With r²SCAN, we obtain for Ti_Hf-Sr_Hf in ferroelectric orthorhombic hafnium(IV) oxide (lowest formation energy configuration for each q) (remark: the pair may not be bound; the supercell may bias an open shell's anisotropy; not checked against measurements) a lowest principal value of the elastic dipole tensor for q = -3, EF = E_VBM (positive = expansive) of 14.7 eV, a median eigenvalue of Pij for q = -3 and EF = Ev (positive = lattice expansion) of 20.6 eV and a P_max(q = -3, EF = E_VBM), largest eigenvalue of the elastic dipole tensor (positive = expansion) of 29.5 eV.
Calculations on H2O on Br/Mo(321) at an Br precoverage of 7.2 atoms/nm² (in-plane cell area 1.11 nm²) with RPBE//rev-vdW-DF2 (remark: the same calculation in rev-vdW-DF2 missed its lab check on clean surfaces) yield an adsorption energy ΔE_ads (exothermic negative) of -0.13 eV and a change in adsorption energy relative to the clean surface (positive = weaker binding) of 0.34 eV.